First-principles data

cubic Co8N (cobalt nitride) [Fm-3m] / r2SCAN / computed bandgap energy: 0.0 eV
BaPdH3 [P63/mmc] / r2SCAN / mass of H2 liberated in step 1 per unit mass of starting material: 0.68 %
rhombohedral CaAl2O(BO3)2 [R-3c] / diffusion Monte Carlo on cohesion (with LDA's fixed nodes, against r2SCAN) / DMC correction to the cohesive energy: -0.06 eV atom⁻¹
triclinic Ba3Al3N5 (barium aluminum nitride) [P-1] / r2SCAN+rVV10 / heat of formation: -1.2 eV atom⁻¹